Computed values

FeZn (P4/mmm, tetragonal) by r2SCAN+rVV10 => W_ad on Al(001) (r²SCAN+rVV10) 4.14 J m-2, ratio of work of adhesion to work of cohesion for the interface with Al(001) (DFT, r2SCAN+rVV10) 1.691
MnNi5 (Cmmm, orthorhombic) by r2SCAN+rVV10 => W_ad on Al(001) (r²SCAN+rVV10) 3.87 J m-2, r2SCAN+rVV10 interfacial energy with Al(001) -0.16 J m-2, ratio of work of adhesion to work of cohesion for the interface with Al(001) (DFT, r2SCAN+rVV10) 1.579
Co3Ni (P63/mmc, hexagonal) by r2SCAN+rVV10 => W_ad on Al(001) (r²SCAN+rVV10) 3.59 J m-2, r2SCAN+rVV10 interfacial energy with Al(001) 0.44 J m-2, ratio of work of adhesion to work of cohesion for the interface with Al(001) (DFT, r2SCAN+rVV10) 1.464
Ti3Al (P63/mmc) by r2SCAN+rVV10 => W_ad on Al(001) (r²SCAN+rVV10) 3.44 J m-2, r2SCAN+rVV10 interfacial energy with Al(001) 0.30 J m-2, ratio of work of adhesion to work of cohesion for the interface with Al(001) (DFT, r2SCAN+rVV10) 1.404